Computed values

When the point defect Sn(Mg) (next to 3 Ga, 2 Mg and 3 Zn) in Ga3 Mg10 Zn3 in No. 189 (1 in 20) is calculated with HSE06 (remark: doubtful: it includes the strain energy of another functional's geometry), the substitution energy is 0.43 eV.
We ran r2SCAN on the (010) surface of Hf3Rh2PdGaAl2 in Amm2 (12.4 Å film) and found that its E_vac − E_F is 4.21 eV.
When the point defect Hf(Zr) in Al1 Cu1 Zr1 in No. 74 (12.5% Hf) is calculated with PBEsol, the electronic density of states near the Fermi level (within about 0.4 eV) is 0.940 states/eV per atom.
We ran r2SCAN on a neutral La vacancy (12-fold site) in La2Pd5Si2 in P4/mmm (36-atom cell) and found that its mean outward NN displacement Δr around the defect is -0.093 Å and its displacement d_max of the most displaced host atom is 0.122 Å.
When Bi1 Cl6 Co1 Rb1 (11-20) in No. 149 (13.4 Å film) is calculated with LDA, the E_vac − E_F is 5.38 eV.
When Mo2MnV2Co in C2/m is calculated with r2SCAN, the mean interatomic distance between manganese and its 6 nearest neighbouring atoms is 2.394 Å and the mean interatomic distance between vanadium and its 6 nearest neighbouring atoms is 2.382 Å.
When ordered NbNiGe0.5Si0.5 (010) in No. 26 (21.3 Å film) is calculated with HSE06, the calculated band gap is 0.00 eV.
We ran r2SCAN+SOC on Cu5 Rh1 (10-10) in No. 155 (5.1 Å film) and found that its electronic density of states near the Fermi level (within about 0.2 eV) is 0.556 states/eV per atom.
We ran PBEsol on Ni3 Si8 Ti1 in No. 166 and found that its electronic density of states near the Fermi level (within about 0.4 eV) is 0.397 states/eV per atom.
When Hf2VMo3Si3 in Amm2 is calculated with BEEF-vdW, the formation energy from the elements is -0.52 eV/atom.
When the neutral point defect V(Ge) (site 1 of 3) in Au3 Ge4 La2 Ni1 in No. 115 (30-atom cell) is calculated with GAM, the electronic density of states near the Fermi level (within about 0.4 eV) is 0.588 states/eV per atom.
When ordered HfTa0.5Nb0.5Ge (100) in No. 71 (3.8 Å film) is calculated with HSE03, the calculated band gap is 0.00 eV.
When Au2 Ca1 O4 in No. 88 is calculated with DD-RSH-CAM, the calculated largest gap near E_F is 4.409 eV and the calculated electronic gap between occupied and empty levels is 4.409 eV.
We ran PBEsol on a (110) thin film of Al1 Dy1 (about 10 Å thick) and found that its net magnetic moment μ is 2.37 μB per atom.
We ran PBEsol on fcc Co (111) (4.0 Å film) and found that its electronic density of states near the Fermi level (within about 0.2 eV) is 0.785 states/eV per atom, its DOS spin polarization near E_F is -59.35 %, its maximum spin magnetic moment on a single atom is 1.700 μB, its spin-orbit-induced magnetic anisotropy energy (positive for an easy axis) is 0.077 meV atom⁻¹, its E_MCA/A of the film (> 0 for easy axis) is 0.477 mJ/m² and its μ_orb of the most magnetic element is 0.077 μB.
When 2H-LiTaS2 is calculated with r2SCAN, the lattice parameter a is 3.348 Å and the cell length c is 12.90 Å.
When Cu1 Gd1 O3 (100) in No. 62 (12.5 Å film) is calculated with HSE06, the calculated band gap is 1.47 eV.
When the (11-20) surface of Ti4GaSn in P-6m2 (4.6 Å film) is calculated with r2SCAN, the electronic density of states near the Fermi level (within about 0.2 eV) is 1.386 states/eV per atom.
When the neutral point defect V(In) in ordered In0.25Al0.75As0.25Sb0.75 in No. 6 (32-atom cell, from the pure elements) is calculated with PBEsol (remark: doubtful), the E_form is 1.99 eV.
We ran MACE-MPA-0 (machine-learned potential) on Li4 Na2 O12 W3 in No. 2 and found that its bulk modulus is 36 GPa.
We ran optB88-vdW on the (11-20) surface of Pd2Te3 in R-3m (4.0 Å film) and found that its E_vac − E_F is 5.01 eV.
We ran r2SCAN on the point defect N(C) in C1 Hf2 Sb1 in No. 166 (1 in 7) and found that its substitution energy is -1.00 eV.
We ran MACE-MPA-0 (machine-learned potential) on W substituting for Zr in HfZrN2 in P-6m2 (1 in 9) and found that its substitution energy is 3.13 eV.
When a neutral S interstitial in Sc5PS4 in Immm (30-atom cell) is calculated with r2SCAN, the electronic density of states near the Fermi level (within about 0.4 eV) is 0.428 states/eV per atom.
We ran PBEsol on the (001) surface of Mo5Al3 in I4/mcm (8.8 Å film) and found that its electronic density of states near the Fermi level (within about 0.2 eV) is 0.724 states/eV per atom.
When the neutral point defect V(Sc) in In1 N4 Sc2 Y1 in No. 47 (32-atom cell) is calculated with r2SCAN (remark: doubtful: the moment doesn't fit the electron count, so bands are partly filled on this k-mesh), the M_tot per cell is 2.577 μB and the maximum spin magnetic moment on a single atom is 0.207 μB.
We ran r2SCAN on Ag3 Sc1 Zn2 (10-10) in No. 194 (3.9 Å film) and found that its average nearest-neighbor distance is 2.670 Å, its geometric slab thickness excluding atomic radii is 3.008 Å and its separation of the closest pair of atoms is 2.575 Å.
We ran PBEsol on the neutral point defect N(i) in Cu1 P1 Pt5 in No. 123 (28-atom cell) and found that its electronic density of states near the Fermi level (within about 0.4 eV) is 0.602 states/eV per atom.
When Ba2 F2 Fe2 O1 Se2 (100) in No. 139 (4.1 Å film) is calculated with PBEsol, the average nearest-neighbor distance is 2.340 Å, the geometric slab thickness excluding atomic radii is 4.711 Å and the separation of the closest pair of atoms is 1.989 Å.
We ran r2SCAN on the (110) surface of Ti2MoPd in Fm-3m (11.0 Å film) and found that its calculated band gap is 0.00 eV.
We ran r2SCAN+rVV10 on the point defect Ga(Ge) (site 1 of 2) in ordered Ge0.375Si0.625 in No. 121 (1 in 12) and found that its calculated largest gap near E_F is 0.507 eV and its calculated electronic gap between occupied and empty levels is 0.000 eV.
When a neutral Ag vacancy (next to 6 Ag, 1 Al and 7 Mg) in Mg3Ag4Al in R-3m (32-atom cell, from the pure elements) is calculated with PET-OMAD-S (machine-learned potential), the E_form is 0.69 eV.